rhombohedral CHf₄N₃ in R3̄m by r²SCAN → C* value in CIELAB colour space 6, CIE 1976 lightness (L*) 70, a* value 1, CIE b* 6, plasma energy (minimum over polarisation directions) 4.14 eV, ratio of the second-largest to the largest principal plasma energy 0.84